Task: estimate the r2SCAN+SOC result for Br at the Te position (BrTe) in Co$_{2}$CuTe$_{4}$ in I4$_{1}$/amd (1 in 16) (remark: doubtful: it includes the strain energy of another functional's geometry).
Answer: ΔE$_{sub}$ 0.01 eV

Task: estimate the vdW-DF-cx result for Ag at the Ni position (AgNi) (site 3 of 3) in Ca$_{2}$IrNi$_{4}$Sb$_{3}$ in C222 (1 in 12) (remark: doubtful: it includes the strain energy of another functional's geometry).
Answer: ΔE$_{sub}$ 0.84 eV

Q: What does PBEsol give for Pd at the Ag position (PdAg) in AgW$_{4}$ in I4/m (1 in 5)?
A: The ΔE$_{sub}$ is -1.12 eV.

Task: estimate the HSE06 result for In at the Sn position (InSn) (site 1 of 2) in ordered Sn$_{0.2}$Ge$_{0.8}$ in Cm (1 in 6).
Answer: ΔE$_{sub}$ 0.48 eV

Task: estimate the WC result for Au at the Mo position (AuMo) in MgMoN$_{2}$ in P6$_{3}$/mmc (1 in 8) (remark: doubtful: it includes the strain energy of another functional's geometry).
Answer: ΔE$_{sub}$ 9.23 eV

Q: What does r2SCAN+SOC give for Mg substituting for Pd in kotulskite (PdTe) in P63/mmc (1 in 16) (remark: doubtful: it includes the strain energy of another functional's geometry)?
A: The ΔE$_{sub}$ is -0.73 eV.

Q: What does vdW-DF-cx give for Re at the Zn position (ReZn) in wurtzite SeZn (1 in 24) (remark: doubtful: it includes the strain energy of another functional's geometry)?
A: The ΔE$_{sub}$ is 5.21 eV.

Task: estimate the PBEsol result for Au at the vanadium position ($\mathrm{Au_{V}}$) in Cu3Au-type Ir$_{3}$V (1 in 8).
Answer: ΔE$_{sub}$ 3.29 eV